Calculated properties

Q: What does transition-state theory on rev-vdW-DF2//r2SCAN+rVV10 give for the reaction Zr(NMe2)4 → C8H23N4Zr* + H* (by C-H scission; Zr(NMe2)4 = tetrakis(dimethylamido)zirconium) on bare molybdenum(110) (1.12 nm² cell, gas at 10 Pa) (remark: this method missed its lab check on sticking probabilities; crowded by its periodic images; with estimated vibrations)?
A: The log10 of the net rate per site in s⁻¹ at 150 °C, ignoring competing reactions is 4.2, the log10 of the net rate per site in s⁻¹ at 250 °C, ignoring competing reactions is 4.1, the log10 of the net rate per site in s⁻¹ at 350 °C, ignoring competing reactions is 4.1 and the log10 of the net rate per site in s⁻¹ at 450 °C, ignoring competing reactions is 4.1.

Q: What does transition-state theory on HSE06-D3(BJ)//r2SCAN+rVV10 give for the reaction O-H* + Ru(PhEt)(Et-chd) → O-Ru(PhEt)(Et-chd·H)* (Ru(PhEt)(Et-chd) = (1-ethyl-1,4-cyclohexadiene)(ethylbenzene)ruthenium) on amorphous Al₂O₃ surface with an OH density of 7.2 nm⁻² (1.11 nm² cell, gas at 10 Pa) (remark: r2SCAN+rVV10 missed its lab check on sticking probabilities; a lower path may exist; crowded by its periodic images; one patch of a glass that a learned potential made; the product can fall back, so it assumes a further step that takes 1 s; the slab has a lower form)?
A: The log10 of the net rate per site in s⁻¹ at 150 °C, ignoring competing reactions is -15.4, the log10 of the net rate per site in s⁻¹ at 250 °C, ignoring competing reactions is -15.2, the log10 of the net rate per site in s⁻¹ at 350 °C, ignoring competing reactions is -15.4 and the log10 of the net rate per site in s⁻¹ at 450 °C, ignoring competing reactions is -15.5.

Task: estimate the transition-state theory on HSE06-D3(BJ)//r2SCAN+rVV10 result for the reaction O-H* + Hf(NEtMe)4 → O-Hf(NEtMe)3* + HNEtMe (Hf(NEtMe)4 = tetrakis(ethylmethylamido)hafnium) at a full inhibitor layer of acetylacetone (enol) (bound by Hacac + OH* → C5H7O2* + H2O; 3.3 per nm²), less one molecule per cell, on amorphous HfO₂ surface with an OH density of 6.7 nm⁻² (1.19 nm² cell, gas at 10 Pa) (remark: not checked against measurements; crowded by its periodic images; one patch of a glass that a learned potential made; with estimated vibrations).
Answer: log10 of the net rate per site in s⁻¹ at 150 °C, ignoring competing reactions -19.2, log10 of the net rate per site in s⁻¹ at 250 °C, ignoring competing reactions -17.2 and log10 of the net rate per site in s⁻¹ at 350 °C, ignoring competing reactions -15.8

Task: estimate the transition-state theory on rev-vdW-DF2//r2SCAN+rVV10 result for the reaction O-H* + Ru(tmm)(CO)3 → O-Ru(CO)3(tmm·H)* (Ru(tmm)(CO)3 = tricarbonyl(trimethylenemethane)ruthenium) at a full inhibitor layer of butanal (bound by butanal + H* → C4H9O*; 3.0 per nm²), less one molecule per cell, on hydroxylated m-ZrO₂(1̄11) with 4.5 × 10¹⁴ bridging OH/cm² (1.33 nm² cell, gas at 10 Pa) (remark: not checked against measurements; from a constrained structure, not a true saddle; the product can fall back, so it assumes a further step that takes 1 s; the true top may be higher; with estimated vibrations).
Answer: log10 of the net rate per site in s⁻¹ at 150 °C, ignoring competing reactions -10.2, log10 of the net rate per site in s⁻¹ at 250 °C, ignoring competing reactions -10.8 and log10 of the net rate per site in s⁻¹ at 350 °C, ignoring competing reactions -11.2

Q: What does transition-state theory on optB88-vdW//r2SCAN+rVV10 give for the reaction [C4H9S]* + Ru(EtCp)2 → EtCp* + [C4H9S]Ru(EtCp) (Ru(EtCp)2 = bis(ethylcyclopentadienyl)ruthenium) at a full inhibitor layer of butanethiol (bound by BuSH + OH* → C4H9S* + H2O; 5.6 per nm²) on Cu₂O(100) with 5.6 bridging OH/nm² (model of native copper oxide) (1.43 nm² cell, gas at 10 Pa) (remark: not checked against measurements; a surface atom is drawn up, over an unknown barrier; an inhibitor lifts off the surface, over an unknown barrier; crowded by its periodic images; from a constrained structure, not a true saddle; the final products' energy is unknown; with estimated vibrations)?
A: The log10 of the net rate per site in s⁻¹ at 150 °C, ignoring competing reactions is -65.3, the log10 of the net rate per site in s⁻¹ at 250 °C, ignoring competing reactions is -52.9 and the log10 of the net rate per site in s⁻¹ at 350 °C, ignoring competing reactions is -44.4.

Q: What does transition-state theory on ωB97M-V//r2SCAN+rVV10 give for the reaction [C6H6N]* + Ru(tmm)(CO)3 → [C6H6N]Ru(tmm)(CO)2* + CO (Ru(tmm)(CO)3 = tricarbonyl(trimethylenemethane)ruthenium) at a full inhibitor layer of aniline (bound by aniline + OH* → C6H6N* + H2O; 3.9 per nm²) on amorphous Ta₂O₅ surface with an OH density of 4.7 nm⁻² (1.27 nm² cell, gas at 10 Pa) (remark: not checked against measurements; one patch of a glass that a learned potential made; the slab has a lower form; with estimated vibrations)?
A: The log10 of the net rate per site in s⁻¹ at 150 °C, ignoring competing reactions is -18.8, the log10 of the net rate per site in s⁻¹ at 250 °C, ignoring competing reactions is -15.4 and the log10 of the net rate per site in s⁻¹ at 350 °C, ignoring competing reactions is -13.0.

Task: estimate the transition-state theory on optB88-vdW//r2SCAN+rVV10 result for the reaction HfCp(NMe2)3 → C11H22HfN3* + H* (by C-H scission; HfCp(NMe2)3 = (cyclopentadienyl)tris(dimethylamido)hafnium) at a full inhibitor layer of benzotriazole (bound by benzotriazole → C6H4N3* + ½ H2; 4.7 per nm²), less one molecule per cell, on bare copper(111) (1.48 nm² cell, gas at 10 Pa) (remark: not checked against measurements; a product has no bond to the surface, and might desorb; the inhibitors move aside, over an unknown barrier; with estimated vibrations).
Answer: log10 of the net rate per site in s⁻¹ at 150 °C, ignoring competing reactions -17.2, log10 of the net rate per site in s⁻¹ at 250 °C, ignoring competing reactions -14.4 and log10 of the net rate per site in s⁻¹ at 350 °C, ignoring competing reactions -12.5

Task: estimate the transition-state theory on optB88-vdW//r2SCAN+rVV10 result for the reaction Ta(NtBu)(NMe2)3 → C10H26N4Ta* + H* (by C-H scission; Ta(NtBu)(NMe2)3 = (tert-butylimido)tris(dimethylamido)tantalum) at a full inhibitor layer of aniline (bound by aniline → C6H6N* + ½ H2; 1.9 per nm²) on bare ruthenium(0001) (1.57 nm² cell, gas at 10 Pa) (remark: not checked against measurements; assumes that the H is carried off; with estimated vibrations).
Answer: log10 of the net rate per site in s⁻¹ at 150 °C, ignoring competing reactions -0.5, log10 of the net rate per site in s⁻¹ at 250 °C, ignoring competing reactions -1.8 and log10 of the net rate per site in s⁻¹ at 350 °C, ignoring competing reactions -2.6

Task: estimate the transition-state theory on rev-vdW-DF2//r2SCAN+rVV10 result for the reaction Mo(CO)6 → Mo(CO)5* + CO* at a full inhibitor layer of benzotriazole (bound by benzotriazole → C6H5N3*; 2.0 per nm²) on bare tungsten(110) (1.48 nm² cell, gas at 10 Pa) (remark: not checked against measurements; from a constrained structure, not a true saddle; the product can fall back, so it assumes a further step that takes 1 s; with estimated vibrations).
Answer: log10 of the net rate per site in s⁻¹ at 150 °C, ignoring competing reactions 3.9, log10 of the net rate per site in s⁻¹ at 250 °C, ignoring competing reactions 0.4 and log10 of the net rate per site in s⁻¹ at 350 °C, ignoring competing reactions -2.1

Task: estimate the transition-state theory on r2SCAN+rVV10 result for the reaction OH* + BuSH → SBu* + H2O (BuSH = butanethiol) on (101) surface of α-cristobalite SiO₂ with 4.9 single Si-OH groups per nm² (1.63 nm² cell, gas at 10 Pa) (remark: this method missed its lab check on sticking probabilities).
Answer: log10 of the net rate per site in s⁻¹ at 150 °C, ignoring competing reactions -11.9, log10 of the net rate per site in s⁻¹ at 250 °C, ignoring competing reactions -10.0, log10 of the net rate per site in s⁻¹ at 350 °C, ignoring competing reactions -8.6 and log10 of the net rate per site in s⁻¹ at 450 °C, ignoring competing reactions -7.6

Q: What does transition-state theory on r2SCAN+rVV10 give for the reaction Mo(CO)6 → MoC6O6(NH2)* (in which the surface's Si-N bond parts, with what it took from the surface in brackets) at a full inhibitor layer of hexafluoroacetylacetone (enol) (bound by Hhfac + NH2* → C5HO2F6* + NH3; 1.7 per nm²) on amorphous Si₃N₄ with surface densities of 4.3 NH₂ and 4.3 NH per nm² (1.16 nm² cell, gas at 10 Pa) (remark: not checked against measurements; its edge-sharing tetrahedra may be unusually reactive; one patch of a glass that a learned potential made; the product can fall back, so it assumes a further step that takes 1 s; the slab has a lower form; with estimated vibrations)?
A: The log10 of the net rate per site in s⁻¹ at 150 °C, ignoring competing reactions is -15.5, the log10 of the net rate per site in s⁻¹ at 250 °C, ignoring competing reactions is -12.9 and the log10 of the net rate per site in s⁻¹ at 350 °C, ignoring competing reactions is -12.6.

Q: What does transition-state theory on optB88-vdW//r2SCAN+rVV10 give for the reaction MoO2Br2 → MoO2Br* + Br* at a full inhibitor layer of butanethiol (bound by BuSH → C4H9S* + ½ H2; 5.6 per nm²) on clean TiN(100) (1.78 nm² cell, gas at 10 Pa) (remark: not checked against measurements; from a constrained structure, not a true saddle; other bonds change too; the inhibitors move aside, over an unknown barrier; the product can fall back, so it assumes a further step that takes 1 s; the reference layer relaxed to a lower form; the top may be a constrained point on the way into the layer; with estimated vibrations)?
A: The log10 of the net rate per site in s⁻¹ at 250 °C, ignoring competing reactions is -10.3, the log10 of the net rate per site in s⁻¹ at 400 °C, ignoring competing reactions is -8.2 and the log10 of the net rate per site in s⁻¹ at 550 °C, ignoring competing reactions is -8.4.